r2SCAN meta-GGA gives Nb2GaAl (space group P21/m) an Al quadrupolar coupling magnitude of 2.24 MHz and a highest NQR transition frequency for Al of 0.639 MHz.
r2SCAN meta-GGA gives Ca3MgGa (space group Pm-3m) a Ga quadrupolar coupling magnitude of 35.9 MHz and a highest NQR transition frequency for Ga of 18.0 MHz.
r2SCAN meta-GGA gives tetragonal InPd₂La₂ (space group P4/mbm) a Pd quadrupolar coupling magnitude of 192 MHz, a highest NQR transition frequency for Pd of 54.5 MHz, an In-site V_zz of 5.94 ×10²¹ V/m², an asymmetry parameter of the electric field gradient at In of 0.00, an In quadrupolar coupling magnitude of 111 MHz and a highest NQR transition frequency for In of 18.5 MHz.
r2SCAN meta-GGA gives CaPtCuGa2 (space group P4/nmm) a Cu quadrupolar coupling magnitude of 21.0 MHz and a highest NQR transition frequency for Cu of 10.5 MHz.
r²SCAN+rVV10 gives rhombohedral GaPdBa₂ (space group R3m) a Ga quadrupolar coupling magnitude of 20.9 MHz and a highest NQR transition frequency for Ga of 10.4 MHz.
r2SCAN meta-GGA gives orthorhombic ordered Ba₀.₅Sr₀.₅In (space group Pmm2) a Sr quadrupolar coupling magnitude of 12.2 MHz and a highest NQR transition frequency for Sr of 2.02 MHz.
r2SCAN meta-GGA gives orthorhombic Zr₂SrBaO₆ (space group Cmmm) a Sr quadrupolar coupling magnitude of 40.7 MHz, a highest NQR transition frequency for Sr of 6.73 MHz, a Zr-site V_zz of -1.82 ×10²¹ V/m², an asymmetry parameter of the electric field gradient at Zr of 0.76, a Zr quadrupolar coupling magnitude of 7.76 MHz and a highest NQR transition frequency for Zr of 2.13 MHz.
r²SCAN+rVV10 predicts that monoclinic IrK₂Br₄Cl₂ (space group C2/m) has a Cl quadrupolar coupling magnitude of 39.7 MHz and a highest NQR transition frequency for Cl of 20.2 MHz.
r2SCAN meta-GGA gives tetragonal Co₄ScLaB₄ (space group P4/mmm) a Sc quadrupolar coupling magnitude of 25.1 MHz, a highest NQR transition frequency for Sc of 5.37 MHz, a Co-site V_zz of 2.46 ×10²¹ V/m², an asymmetry parameter of the electric field gradient at Co of 0.56, a Co quadrupolar coupling magnitude of 25.0 MHz and a highest NQR transition frequency for Co of 5.19 MHz.
r2SCAN meta-GGA gives K3TaF8 (space group P63mc) a Ta quadrupolar coupling magnitude of 903 MHz and a highest NQR transition frequency for Ta of 193 MHz.
r2SCAN meta-GGA gives monoclinic Ru₂Sr₂As₂N (space group C2/m) a Ru quadrupolar coupling magnitude of 26.3 MHz, a highest NQR transition frequency for Ru of 7.37 MHz, an As-site V_zz of -6.03 ×10²¹ V/m², an asymmetry parameter of the electric field gradient at As of 0.43, an As quadrupolar coupling magnitude of 45.3 MHz and a highest NQR transition frequency for As of 23.3 MHz.
r²SCAN+rVV10 predicts that In2HfI4Br2 (space group C2/m) has a Hf quadrupolar coupling magnitude of 1262 MHz, a highest NQR transition frequency for Hf of 270 MHz, an I-site V_zz of 14.4 ×10²¹ V/m², an asymmetry parameter of the electric field gradient at I of 0.93, an I quadrupolar coupling magnitude of 240 MHz and a highest NQR transition frequency for I of 64.2 MHz.